{"compound": "GeSi5N8", "space_group": "I-4", "system": "neutral Ge-on-Si antisite (site 1 of 2), 28-atom cell", "method": "HSE06@PBE", "calculated widest gap near the Fermi level [eV]": 5.161, "calculated gap between filled and empty levels [eV]": 5.161}
{"compound": "PtSe2 (platinum selenide)", "system": "indium on the platinum site in a sheet, 14.3% In", "method": "PBEsol", "height between the outermost atoms [Å]": 2.791, "mean distance from the doped site to its 6 nearest neighbours [Å]": 2.725, "change in area per atom [%]": 0.593}
{"compound": "NbWAl6", "space_group": "Cmmm", "system": "Sn substituting for Al (site 1 of 3), 1 in 24", "method": "SevenNet-l3i5 (machine-learned potential)", "substitution energy [eV]": 1.20}
{"compound": "BiSbTe3", "space_group": "P2/m, monoclinic", "system": "nanosheet, 1 layer", "method": "PBEsol+D3(BJ)", "ionization potential [eV]": 5.16}
{"compound": "AlGa2P2As", "space_group": "P3m1, trigonal", "system": "neutral antisite phosphorus on the aluminum sublattice, 24-atom cell", "method": "PBEsol", "calculated gap between filled and empty levels [eV]": 0.000}
{"compound": "PtSSe", "space_group": "P3m1, trigonal", "system": "neutral platinum monovacancy (site 3 of 4), 36-atom cell, from the pure elements", "method": "MACE-MPA-0 (machine-learned potential)", "remark": "doubtful: it includes the strain energy of another functional's geometry", "formation energy [eV]": 1.68}
{"compound": "Mg3Cd2ZnSe6 (magnesium cadmium zinc selenide)", "space_group": "Cm, monoclinic", "system": "phosphorus on the selenium site (site 5 of 6), 16.7% P", "method": "LDA", "calculated widest gap near the Fermi level [eV]": 1.234, "calculated gap between filled and empty levels [eV]": 0.000}
{"compound": "PtPdSe4", "space_group": "P21/c", "system": "(001) surface, 11.8 Å film", "method": "PBEsol", "ionization potential [eV]": 4.66}
{"compound": "ZrTiSi2 (zirconium titanium silicide)", "space_group": "Pmn21, orthorhombic", "system": "hafnium on the zirconium site, 25% Hf", "method": "r2SCAN", "density of states within about 0.4 eV of the Fermi level [states/eV per atom]": 0.333}
{"compound": "Ti2CSe2", "space_group": "I4/mmm, tetragonal", "method": "optB88-vdW", "volume [Å³/atom]": 19.8}
{"compound": "PbSrPI", "space_group": "R3m, rhombohedral", "system": "nanosheet, 2 layers", "method": "rev-vdW-DF2", "cleavage energy [J/m2]": 0.60}
{"compound": "In2GaSb3 (indium gallium antimonide)", "space_group": "P3m1, trigonal", "system": "neutral copper interstitial, 24-atom cell, from the pure elements", "method": "PBE", "remark": "doubtful: it includes the strain energy of another functional's geometry", "formation energy [eV]": 1.77}